Crystal	Symmetry	System	Theory	Remark	Result
the aqueous cleavage of the Si-Cl bond of Si(SiH3)3-Cl (a cluster model of silicon after a halogen's etch) by water (helped by F⁻)	-	3 further explicit waters, etchant at 1 mol/L, direct path with no adduct	r2SCAN-D4/SMD//B3LYP-D4	this method missed its lab check; another of the molecules may react from a side branch more easily; rough, as its top isn't a saddle	Gibbs energy of activation at 25 °C taken as the largest increase from the reactants or any preceding minimum 38.0 kJ mol⁻¹; per-bond log10 TST rate (rate in s⁻¹) for 1 M etchant at T = 25 °C 6.1
copper	Fm3̄m, #225	randomly distributed F_Cu substitutional defects, 12.0 defects per 100 lattice sites	PBEsol	the lattice partly rebuilt itself on relaxing	root mean square deviation (RMSD) of atomic positions from the lattice sites 0.37 Å; max. principal strain vs. ideal crystal of equal volume, any cell, ±2 % points 2.2 %